First-principles data

W<sub>2</sub>N (ditungsten nitride) (P6<sub>3</sub>/mmc), (10-10) facet, outermost layer W<sub>2</sub>N, subsurface W<sub>2</sub>N by r2SCAN → E<sub>vac</sub> − E<sub>F</sub> 4.88 eV